1. MgAg3 [I4/mmm], (111) surface: r²SCAN surface energy σ 1.05 J/m²
2. (201)-oriented strontium bromide surface [Pa-3, #205]: r²SCAN+rVV10 surface energy σ 0.35 J/m²
3. (20-1)-oriented NaBa<sub>24</sub>N<sub>8</sub>F<sub>23</sub> surface [Cm, #8]: r²SCAN surface energy σ 0.23 J/m²
4. (11-1)-oriented GeMoO<sub>4</sub> surface [P2<sub>1</sub>/c, #14]: r²SCAN+U surface energy σ 1.37 J/m²
5. (110)-oriented titanium monosilicide surface [I4<sub>1</sub>/amd, #141]: r²SCAN surface energy σ 1.59 J/m²
6. Ag47S24I [P2/m], (010) surface: r²SCAN surface energy σ 0.36 J/m²
7. (11-20)-oriented LiCaMg<sub>3</sub>N<sub>3</sub> surface [R3m, #160]: r²SCAN+rVV10 surface energy σ 1.75 J/m²
8. (111)-oriented Ba<sub>2</sub>MgS<sub>3</sub> surface [Pnma, #62]: r²SCAN+rVV10 surface energy σ 0.77 J/m²
9. (0001)-oriented Ti<sub>4</sub>AlC<sub>3</sub> surface [P6<sub>3</sub>/mmc, #194]: r²SCAN surface energy σ 2.13 J/m²
10. LiLu2CuSe4 [R3m], (10-17) surface: r²SCAN+rVV10 surface energy σ 0.63 J/m²
11. SnSiO4 [I41md], (211) surface: r²SCAN surface energy σ 1.03 J/m²
12. AcCu3 [P-3], (0001) surface: r²SCAN+rVV10 surface energy σ 0.63 J/m²